Simulation summary

DFT-LDA run on Rb3PSe4 (space group I-43m) finished: volume = 31.3 Å³ per atom
HSE06+D3(BJ) run on orthorhombic Zr4N4At3Br (space group Fmm2, #42) (remark: doubtful) finished: hole mass (harmonic mean over directions) = 0.430 m_e
HSE06 hybrid DFT run on LaGdGa2Al6 (space group Amm2) finished: volume = 20.2 Å³ per atom
GGA-PBEsol run on orthorhombic Fe4AsP (space group Imma, #74) (remark: not the ground state; doubtful: it relaxed to a cell whose proportions differ from the given one's by over 8%) finished: magnetic moment = 0.94 μB per atom